Calculated properties

amorphous InGaZnO₄, In atom (bonded to 5 O; 2.87 Å from the defect) at an O vacancy (charge 0; the missing O was bonded to 1 In, 1 Ga and 1 Zn; nearest metals Zn at 1.7 Å, Ga at 1.7 Å, In at 2.5 Å, Ga at 2.6 Å and In at 2.9 Å) by HSE06 on r2SCAN geometries (remark: such values missed their lab check, which had only other elements; a learned potential made the glass; includes a lasting rearrangement of the glass) → quadrupole coupling C_Q of ¹¹⁵In -255 MHz